## Ti2NiAs2 (P6_3/mmc)
DFT (r2SCAN) results
orbital-resolved DOS at E_F for Ti 3d (eV⁻¹ per Ti atom): 0.55
orbital-resolved DOS at E_F for Ni 3d (eV⁻¹ per Ni atom): 0.15
orbital-resolved DOS at E_F for As 4s (eV⁻¹ per As atom): 0.003
orbital-resolved DOS at E_F for As 4p (eV⁻¹ per As atom): 0.020

## C18H12Br5Fe2N6S6 (R3)
r²SCAN+rVV10 results
pressure derivative of the band gap: -70.6 meV/GPa
calculated change in band gap per unit volumetric strain: 0.97 eV
calculated volume deformation potential of the minimum direct band gap: 0.94 eV
logarithmic volume derivative of the magnetic moment: 0.00
incompressibility K: 13.7 GPa

## NaBaTiNbO6 (F-43m)
DFT (r2SCAN) results
number of electrons in occupied 5p states per Ba atom: 5.9
normalized first moment of the occupied Ba 5p projected density of states about the VBM: -10.06 eV
number of electrons in occupied 3d states per Ti atom: 2.0
normalized first moment of the occupied Ti 3d projected density of states about the VBM: -3.21 eV
number of electrons in occupied 4d states per Nb atom: 2.6
normalized first moment of the occupied Nb 4d projected density of states about the VBM: -3.69 eV

## BiCuNiO4 (Imma)
r²SCAN+U results
volume per atom: 12 A^3/atom

## Ti4In5Al2 (P2/m)
DFT (r2SCAN) results
modulus of rigidity (G): 60.9 GPa
Young's modulus: 149 GPa
Poisson ratio: 0.23
mass density: 6.47 g/cc
incompressibility K: 90.1 GPa
universal anisotropy factor A_U: 0.32

## Th2CuAuAl6 (P4mm)
DFT (r2SCAN) results
average Bader volume of Th: 24.1 Å^3
average Bader volume of Cu: 24.3 Å^3
average Bader volume of Au: 33.5 Å^3
average Bader volume of Al: 14.8 Å^3

## Y2Pd2In (Immm)
DFT (r2SCAN) results
spectral width of the indefinite-permittivity range: 0.00 eV
mean interband ε″ (800–2500 nm): 33

## LiGd2FeO6 (R-3)
r²SCAN+U results
ab-plane effective electron mass: 5.1 m_e
electron effective mass along c: 3.3 m_e

## Sr2La4As3N2 (I4/mmm)
r²SCAN+rVV10 results
modulus of rigidity (G): 33.7 GPa
Young's modulus: 86.4 GPa
Poisson ratio: 0.28
mass density: 5.55 g/cc
incompressibility K: 65.9 GPa
universal anisotropy factor A_U: 0.34

## SrLa (R-3m)
DFT (r2SCAN) results
η of the EFG at Sr: 0.00
η of the EFG at La: 0.00

## Ba4CaMg5 (P4/mmm)
DFT (r2SCAN) results
number of electrons in occupied 5p states per Ba atom: 6.0
barycentre of the filled part of the Ba 5p band referenced to the Fermi energy: -14.24 eV

## Sr2YRhO6 (P2_1/c)
DFT (r2SCAN) results
average Bader volume of Sr: 16.5 Å^3
average Bader volume of Y: 11.8 Å^3
average Bader volume of Rh: 10.0 Å^3
average Bader volume of O: 13.6 Å^3

## Zr2Ti2Zn (C2/c)
DFT (r2SCAN) results
modulus of rigidity (G): 34.7 GPa
Young's modulus: 92.9 GPa
Poisson ratio: 0.34
mass density: 6.04 g/cc
incompressibility K: 95.1 GPa
universal anisotropy factor A_U: 1.3

## BaPtZn (Pnma)
DFT (r2SCAN) results
Fermi-level density of states: 0.32 per eV per atom

## FeTa2S6 (Cm)
r²SCAN with spin–orbit coupling results
r2SCAN-calculated gap including spin-orbit effects: 1.26 eV

## RbK3Os2O6 (P-3)
DFT (r2SCAN) results
magnetic moment: 0.0 μ_B/atom